First-principles data

MACE-MPA-0 (machine-learned potential) gives Ti<sub>2</sub>TaCu<sub>3</sub> (Pmmm) (remark: without LO-TO splitting) a highest phonon wavenumber at q = 0 (without LO–TO splitting) of 233 cm⁻¹.
DFT-PBEsol predicts that KB<sub>2</sub>TaO<sub>6</sub> (R-3) (remark: without LO-TO splitting) has a highest phonon wavenumber at q = 0 (without LO–TO splitting) of 1228 cm⁻¹.
DFT-r2SCAN predicts that LaYV2O8 (I-4m2) has a transverse elastic wave velocity in the polycrystal of 3.086 km s⁻¹ and a Debye characteristic temperature from elastic data of 425.9 K.
DFT-HSE06 predicts that LaAu<sub>4</sub>ZnIn (I-4m2) has a lowest q = 0 optical phonon frequency ν<sub>opt</sub> (minus sign if imaginary) of 24.80 cm⁻¹.